Task: estimate the PBEsol (partly with r2SCAN force constants) + T-matrix and Boltzmann transport result for titanium at an interstitial site in 4H-carborundum (4H polytype, charge state +2, spin S = 2/2, scattering by free carriers excluded, 1·10²⁰ defects per cm³) (remark: the same calculation in r2SCAN missed its lab check on dopants that give free carriers; the defect's scattering is probably a little low; leaves out scattering by the defect's spin or reorientation; from a small supercell, whose images affect the defect strongly; the force constants are rough).
Answer: lattice thermal conductivity perpendicular to the c axis at room temperature 214 W/(m K) and κph(300 K) along c 183 W/(m K)